DFT results

Formula  Method  Remark  Proportion of the nitride etch rate attributable to the co-reactant  co-reactant-assisted TS energy on oxide [eV]  log10 of the nitride etch rate in nm/min  Base-10 logarithm of the selectivity for nitride
HF with TFA additive at 220 °C, 20000 Pa  PySCF (B3LYP, small basis)  the pressure is the additive's, beside 1,000 Pa of HF  0.98  0.11  -0.74  3.81